Calculated properties

r2SCAN+rVV10 run on clean GaSb(110), reaction Sb(CH3)3(g) → Sb(CH3)2* + CH3* (dissociative adsorption; Sb(CH3)2 goes to the Sb atom and CH3 to the Ga atom) at two bonded surface atoms (bare Ga and bare Sb), 1.58 nm² cell finished: TS distance between the two Sb atoms that become bonded = 3.36 Å, d(C–Ga) at the TS (bond formed) = 2.08 Å, d(Sb–C) at the TS (bond cleaved) = 2.99 Å, lower bound on the imaginary vibrational wavenumber of the transition state = 100 cm^-1